| Formula | Symmetry | Case | Functional | Workfunction [eV] |
|---|---|---|---|---|
| MnZn5Zr6 (011) | No. 71 | non-spin-polarized | r2SCAN meta-GGA | 3.73 |
| Au2Si2Tb (112) | No. 139 | - | r2SCAN meta-GGA | 4.55 |
| Mn2Co | Cmcm | (131) surface | r2SCAN meta-GGA | 4.68 |
| Ge2LaMn2 (104) | No. 139 | - | r2SCAN meta-GGA | 3.59 |
| Cu2Si2Th (112) | No. 139 | - | r2SCAN meta-GGA | 4.32 |
| Ag5Ca2 (120) | No. 72 | - | r2SCAN meta-GGA | 3.35 |
| N6Sc8Ti (2-1-13) | No. 148 | - | r2SCAN meta-GGA | 3.05 |
| Sr2CuGa3 | Fmmm | (111) surface | r2SCAN meta-GGA | 3.24 |
| MgZr2 (01-15) | No. 166 | - | r2SCAN+rVV10 | 3.71 |
| ThTl3 | Pm-3m | (110) surface | r2SCAN meta-GGA | 3.75 |
| BeCu2GeSe4 (102) | No. 121 | - | r2SCAN meta-GGA | 5.41 |
| NNbZr (210) | No. 129 | - | DFT (PBEsol) | 3.39 |
| SSc5Se5 (010) | No. 12 | - | r2SCAN meta-GGA | 3.38 |
| B6Co21In2 (100) | No. 225 | - | r2SCAN meta-GGA | 4.44 |
| Ni4Si (131) | No. 65 | - | r2SCAN meta-GGA | 4.63 |
| SSbSm (111) | No. 129 | - | r2SCAN meta-GGA | 3.96 |
| Au5SbSn4 (10-17) | No. 166 | - | r2SCAN meta-GGA | 4.37 |
| Al3Os (10-10) | No. 194 | - | r2SCAN meta-GGA | 4.26 |
| Ti4AgIn | P4/mmm | (103) surface | r2SCAN meta-GGA | 4.28 |
| Hf5N6Y (131) | No. 12 | - | r2SCAN meta-GGA | 1.89 |
| Cu2GaSc3 (12-34) | No. 164 | - | r2SCAN meta-GGA | 3.49 |
| SbSeY2 (102) | No. 59 | - | r2SCAN meta-GGA | 3.08 |
| S5Sn6 (010) | No. 12 | - | r2SCAN+rVV10 | 3.86 |
| Ho2Ni2Cd3 | Cmmm | (061) surface, no spin | r2SCAN meta-GGA | 3.64 |